compound; space group; case; functional; remark; result
wolfram (W); #229; (5 5 -2) face, vicinal to (110), no surface reconstruction; LDA on rescaled PBEsol geometries; not checked against measurements; surface energy per unit area 3.95 J/m2
free-standing (001) slab of polar orthorhombic (Pca21) HfO2 with 6 cation layers; -; P ∥ c, OH⁻(ads) on the P+ face and H⁺(ads) on the P− face, 1 of each per 26 Å² cell; HSE06 on r2SCAN+rVV10 geometries; not checked against measurements; "surface energy per unit area (mean of both faces, relative to the crystal and free H2O at 0 K) 1.28 J/m2; energy above the monoclinic bulk (space group P21/c), with H2O referenced to the free molecule at 0 K 420.5 meV per cation; E_rel of the parent crystal (reference: bulk monoclinic P21/c) 72.4 meV per cation"
a free-standing (110) film of 3 cation layers cut from α-PbO2-type (Pbcn) SnO2; -; indexed on a 4.7 × 5.7 × 5.2 Å cell, bare; PBEsol on r2SCAN+rVV10 geometries; not checked against measurements; "surface energy per unit area (mean of both faces) 1.34 J/m2; ΔE vs. bulk rutile (P42/mnm) 583.8 meV per cation; bulk transformation energy from rutile (P42/mnm) to the polymorph from which the slab was cut 42.4 meV per cation; magnitude of the vacuum potential step across the slab 0.00 eV"
nickel monoaluminide (NiAl); #221; (501) surface plane, miscut from aluminum-terminated (100), not reconstructed, energetically preferred edge in PBEsol at the middle of the chemical potential range, most undercoordinated atom Al with 8 neighbors, 0.5 Al atoms per period short of the bulk-plus-terrace count; r2SCAN+rVV10 on rescaled PBEsol geometries; not checked against measurements; surface energy per unit area (chemical potentials midway between the pure elements' limits) 2.34 J/m2